When polar orthorhombic (Pca21) Hf$_{0.5}$Zr$_{0.5}$O$_2$ with Tm on 12.5% of the cation sites and compensating vacancies on 3.12% of the O sites (stress-free, one quasi-random Hf14Zr14Tm4O62 cell, single domain, axis 1 the long one and 3 along the polarization as counted from fluorite) is calculated with DFT-LDA (remark: not checked against measurements), the piezoelectric strain coefficient d$_{31}$ is 4.8 pm/V, the piezoelectric strain coefficient d$_{32}$ is -3.9 pm/V, the piezoelectric strain coefficient d$_{15}$ is 5.0 pm/V and the piezoelectric strain coefficient d$_{24}$ is 14.7 pm/V.